At the r2SCAN+rVV10 on rescaled rev-vdW-DF2 geometries level, Hf_Si in CoSi₂(111) (Si-terminated, top-plane site) (remark: the same calculation in rev-vdW-DF2 missed its lab check on pure metals; the thin clean slab is slightly more stable with its upper planes slid) shows a Hf_Si defect formation energy with chemical potentials from solid Hf and solid Si of 0.24 eV and an impurity segregation energy, E(this site) − E(same site type 6.1 Å deep) of -0.36 eV.

According to rev-vdW-DF2, Ge in place of one Mo atom 1.1 Å below the Si-terminated tetragonal MoSi2(112) surface (Ge relaxes off the site) (remark: this method missed its lab check on pure metals; metastable, as the impurity lies lower away from the site) has a Ge_Mo defect formation energy with chemical potentials from solid Ge and solid Mo of 2.61 eV and an impurity segregation energy, E(this site) − E(same site type 5.0 Å deep) of -1.78 eV.